rhombohedral InSbSe₂ (10-14) surface (R-3m), terminated by InSbSe₂ over InSbSe₂
functional: r2SCAN+rVV10
γ_surf: 0.3 J/m^2

monoclinic Re₃S₄Br (010) surface (P2₁/c), terminated by S over S and ReBr
functional: r2SCAN
γ_surf: 0.3 J/m^2

CuSn2As3 (Cc), (010) surface, ending in As over CuSnAs
functional: r2SCAN+rVV10
γ_surf: 0.8 J/m^2

monoclinic Y₂MgVO₆ (010) surface (P2₁/c), terminated by 2 O over Y
functional: r2SCAN+U
γ_surf: 1.4 J/m^2